FeCo2B4 (iron cobalt boride) (Immm) by HISS -> net moment 0.59 μB/atom
TiRuFeGe (titanium ruthenium iron germanide) (F-43m), (110) surface, 4.2 Å film by DFT-LDA (remark: doubtful) -> work function 4.50 eV